- hexagonal Laves phase NbFe$_2$: optB88-vdW spin magnetic moment of Nb 0.11 μB, spin magnetic moment of Fe 1.26 μB
- C15 NbCr$_2$ (Fd$\bar{3}$m, #227): DFT-r2SCAN spin magnetic moment of Nb 0.00 μB, spin magnetic moment of Cr 0.00 μB
- A15 Nb$_3$Au: AM05 spin magnetic moment of Nb 0.00 μB
- cubic Laves phase NbCo$_2$: B3LYP spin magnetic moment of Nb 0.02 μB, spin magnetic moment of Co 1.86 μB
- Cr3Si-type Nb$_3$Al: B3LYP spin magnetic moment of Nb 0.00 μB
- lacunar spinel GaNb$_4$S$_8$: rev-vdW-DF2 spin magnetic moment of Nb 0.00 μB
- NbCo$_3$ (P6$_3$mc, #186): r2SCANh spin magnetic moment of Nb 0.49 μB, spin magnetic moment of Co 2.09 μB
- NbFeSb (F-43m): rev-vdW-DF2 spin magnetic moment of Nb 0.00 μB, spin magnetic moment of Fe 0.00 μB